Q: What does ωB97M-V//ωB97X-D3(BJ) give for the gas-phase dissociative electron attachment e⁻ + (SiMeCl2)2 → CH3SiCl2SiCl2⁻ + CH3 (parent molecule: 1,1,2,2-tetrachloro-1,2-dimethyldisilane) (remark: not checked against measurements)?
A: The thermochemical reaction threshold ΔE(0 K) is 0.91 eV.

Task: estimate the DFT (LDA) result for cubic zinc-blende GaN with 12.5% of the cations substituted by Mg and 12.5% by Si (zero pressure, one Ga36Mg6Si6N48 SQS) (remark: the same calculation in HSE06 missed its lab check).
Answer: calculated electronic band gap (counting any defect levels) 2.00 eV

Q: What does DD-PBE0 on HSE06 geometries give for a pair made of a C vacancy and Si on the C site (V_C–Si_C) in 4H-SiC (4H polytype, charge -1, spin 1/2, on the quasi-cubic site of C and the quasi-cubic site of C, about C1 symmetry, nucleus: C with 4 Si at 1.86 to 1.92 Å, 4.77 Å from the atom with the most spin)?
A: The isotropic ¹³C hyperfine coupling constant is 11.2 MHz, the ¹³C anisotropic hyperfine parameter b (A∥ = a + 2b) is 3.06 MHz and the site spin magnetisation (Voronoi-cell integration) is 0.026 electrons.

Task: estimate the B3LYP-D4/C-PCM result for the third intermediate in the aqueous oxidation of the Ga-As bond of GaCl2(H2O)-AsH2 (a cluster model of GaAs) by Br2 (3 further explicit waters, etchant at 1 mol/L, multistep oxidation; at this point: with the bond whole and no new group other than water on the metal after the oxidant has split).
Answer: Ga–As_LG distance (LG: leaving group) 2.494 Å

Task: estimate the optB88-vdW//rev-vdW-DF2 result for the Si(CH3)3(OC(CH3)(CHC(CH3)(O))) adsorbate on the (0001) surface of ruthenium (remark: the same calculation in rev-vdW-DF2 missed its lab check).
Answer: adsorption energy, with more negative values meaning stronger binding -2.55 eV and formation energy with CH4(g), H2O(g), SiH4(g) and H2(g) as reference species 2.98 eV

Task: estimate the r²SCAN+rVV10//rev-vdW-DF2 result for SiCl2N(C(CH3)(NCH(CH3)2))(CH(CH3)2)* on Ni/Si-terminated NiSi(111) (remark: the same calculation in rev-vdW-DF2 missed its lab check).
Answer: E_form relative to CH4, NH3, SiH4, HCl and H2 gases 3.23 eV

Task: estimate the r²SCAN+rVV10 result for B on P's site in free-standing monolayer phosphorene.
Answer: favored charge state with the Fermi energy at the gap centre 0.00 e

Q: What does ωB97M-V//ωB97X-D3(BJ) give for the gas-phase dissociative electron attachment e⁻ + LaMe2(OH) → LaMe2 + OH⁻ (remark: not checked against measurements)?
A: The thermochemical reaction threshold ΔE(0 K) is 3.70 eV.

Q: What does r²SCAN + T-matrix and Boltzmann transport give for a Mg substitutional on Al (Mg_Al) in 2H-AlN (direction-averaged, q = -1, n_def = 1e20 cm⁻³, carrier-phonon scattering not included) (remark: this method missed its lab check on dopants that give free carriers)?
A: The κ_lat at room temperature with the defects modeled as pure mass disorder is 342 W/m-K.

Q: What does LAK + Landauer transport give for asymmetric coincidence-site-lattice boundary Σ23 (5 -14 3)/(-5 -13 6) in bcc Mo, misoriented by 40.5°, with interstitial C (MLFF-screened site, rank 8 out of 82 counting from the most stable, areal solute concentration 0.66 atoms/nm²) (remark: the same calculation in r2SCAN missed its lab check on pure metals' clean boundaries)?
A: The solute-induced increase in specific grain boundary resistance is 0.081 fΩ m², the ASR (area-specific resistance) is 1.06 fΩ m², the average electron reflection coefficient, incident from the (5 -14 3) grain is 55.7 %, the average electron reflection coefficient, incident from the (-5 -13 6) grain is 54.9 % and the area-normalized Landauer conductance is 0.5238 ×10¹⁵ S/m².

Q: What does ωB97M-V//ωB97X-D3(BJ) give for gaseous SiMe2Cl (name: chlorodimethylsilicon) (remark: not checked against measurements)?
A: The vertical IP is 7.71 eV, the adiabatic ionization energy is 6.57 eV, the electron affinity at the fixed neutral geometry is 0.80 eV and the anion VDE is 2.23 eV.

Q: What does r²SCAN+rVV10 give for the reaction pyridine → C5H4N* + H* (by C-H scission) on Cu2O(100) with 5.6 bridging OH/nm² (model of native copper oxide) (slab cell with a surface area of 1.43 nm²) (remark: not checked against measurements)?
A: The reaction energy from the separated reactants to the adsorbed products, with the surface annealed is -0.40 eV.

Task: estimate the r²SCAN + Boltzmann transport with a constant mean free path result for IrLaSi [P213, No. 198] (r2SCAN-optimized geometry) (remark: not checked against measurements).
Answer: orbital MR (B ⊥ I, Bλ = 100 T nm, three-axis average) 0.79 %, orbital MR (B ⊥ I, Bλ = 1000 T nm, three-axis average) 38 %, longitudinal orbital MR (three-axis average, field × mean free path = 100 T nm) 0.35 % and longitudinal orbital MR (three-axis average, field × mean free path = 1000 T nm) 8.9 %

Task: estimate the rev-vdW-DF2 result for atomic I adlayer on Rh(111) (lateral cell area: 1.01 nm²).
Answer: adsorbate formation energy averaged over the layer, 1.0 nm⁻², with the chemical potential set by I2(g) -2.28 eV, adsorbate formation energy averaged over the layer, 2.0 nm⁻², with the chemical potential set by I2(g) -2.26 eV, adsorbate formation energy averaged over the layer, 3.0 nm⁻², with the chemical potential set by I2(g) -2.24 eV, adsorbate formation energy averaged over the layer, 4.0 nm⁻², with the chemical potential set by I2(g) -2.23 eV, adsorbate formation energy averaged over the layer, 5.0 nm⁻², with the chemical potential set by I2(g) -2.11 eV and adsorbate formation energy averaged over the layer, 6.0 nm⁻², with the chemical potential set by I2(g) -1.96 eV

Task: estimate the PBE0-D3(BJ)//ωB97X-D3(BJ) result for the gas-phase ion-pair formation e⁻ + GeMe3Cl → GeMe3⁺ + Cl⁻ + e⁻ (remark: not checked against measurements).
Answer: thermochemical reaction threshold ΔE(0 K) 7.19 eV

Q: What does rev-vdW-DF2 give for Cl transfer from adsorbed Al(CH3CH(CH2)CH3)Cl to the Al-terminated γ-TiAl(110) surface leaving adsorbed Al(CH3CH(CH2)CH3) (remark: this method puts whole depositions too far uphill)?
A: The reaction energy with each species adsorbed separately is 0.14 eV.